{"formula": "gas-phase electron-impact dissociative ionization GeBr2I + e⁻ → Br⁺ + GeBrI + 2e⁻", "xc": "CCSD(T)//ωB97X-D3(BJ)", "remark": "not checked against measurements", "thermochemical onset at 0 K [eV]": 13.20}
{"formula": "gas-phase dissociative electron attachment e⁻ + PH2(iPr) → PH(iPr)⁻ + H", "xc": "B2GP-PLYP-D3(BJ)//ωB97X-D3(BJ)", "remark": "not checked against measurements", "thermochemical onset at 0 K [eV]": 2.40}
{"formula": "gas-phase ion-pair formation e⁻ + InH2(SiMe3) → InH(SiMe3)⁺ + H⁻ + e⁻", "xc": "B2GP-PLYP-D3(BJ)//ωB97X-D3(BJ)", "remark": "not checked against measurements", "thermochemical onset at 0 K [eV]": 7.97}
{"formula": "the gas-phase dissociative electron attachment e⁻ + SnCl4(NCMe) → SnCl4⁻ + MeCN", "case": "NCMe: acetonitrile", "xc": "r2SCAN-D4//ωB97X-D3(BJ)", "remark": "not checked against measurements", "thermochemical onset at 0 K [eV]": -2.28}